Simulation summary

GFN1-xTB (tight binding) run on In3BP3As (P3m1) (remark: without LO-TO splitting) finished: top zone-centre optical mode = 615 cm-1
mTASK run on trigonal Cd2HgSSe2 (P-3m1) finished: reflectance (589 nm) = 28.66 %, refractive index at 589 nm = 3.265, extinction coefficient at 589 nm = 0.342, refractive index at 193 nm = 1.525, extinction coefficient at 193 nm = 1.838